formula	symmetry	functional	ΔEf [eV/atom]
Si2CGe	P3m1	PET-OMAD-S (machine-learned potential)	0.27
SiGeO4	P21/c	SevenNet-0 (machine-learned potential)	-2.13